Formula	Symmetry	Case	Method	Remark	Result	expt.
rhombohedral AuPt(10-10)	#166	6.5 Å film	PBE	-	work function 5.50 eV	-
CuS2	Pnnm	(100) surface, 11.8 Å film	PBE	-	surface formation energy 0.40 J m⁻²	-
rhombohedral ordered Hg0.5Mg0.5Se0.5Te0.5(11-20)	#160	9.0 Å film	PBE	-	average nearest-neighbour interatomic distance 2.656 Å; extent of the slab's atomic coordinates along the surface normal 7.719 Å; closest atom–atom distance 2.550 Å	-
rhombohedral FeLaBi2O6	#146	-	WC	doubtful: it includes the strain energy of another functional's geometry	BiFeO3–BiLaO3 mixing energy (R3c endmembers as reference) 62.38 meV atom⁻¹	-
monoclinic ordered W0.5Mo0.5SeTe	#6	isolated sheet, 1 layer	LDA	-	calculated min. direct gap 1.256 eV	-
PdNiGe2	Pmn21	-	PBEsol	-	volume per atom 14.6 Å³/atom	-
LiPtGa2	Fm-3m	Sn substituting for Ga, 1 in 16	PBE	-	DOS near E_F (about ±0.4 eV) 0.232 states/eV per atom	-
hexagonal Ga2CuInO4	#187	neutral Cu on the Ga site, 32-atom cell	PBEsol	-	average outward displacement of the defect's nearest neighbors 0.032 Å; maximum host-atom displacement 0.036 Å	-
alpha-PbO2-type germanium dioxide	-	Ag on the Ge site, 25% Ag	PBE+D3	doubtful: the moment doesn't fit the electron count, so bands are partly filled on this k-mesh	total spin moment per cell 0.868 Bohr magnetons; largest atomic spin magnetic moment 0.286 Bohr magnetons	-
wurtzite GaP	P63mc	(10-10) surface, 6.7 Å film	PBE+D3(BJ)	doubtful: it includes the strain energy of another functional's geometry	surface formation energy 0.86 J m⁻²	GaP (zinc-blende, F-43m): surface energy 1.9 J/m² ((110) face)
GaAl2N3	Cm	-	PBE	-	lattice parameter a 11.57 Å; b-axis length 3.158 Å; lattice parameter c 7.475 Å; ρ 4.168 g/cm^3; average nearest-neighbour interatomic distance 1.911 Å; β (conventional cell) 104.9 deg	-
TaMoS3Te	P3m1	V substituting for Ta, 1 in 4	PBE+D3(BJ)	-	lattice parameter a 3.299 Å; lattice parameter c 12.26 Å; average distance from the impurity site to the 6 nearest atoms 2.404 Å; volume change per atom -1.264 %	-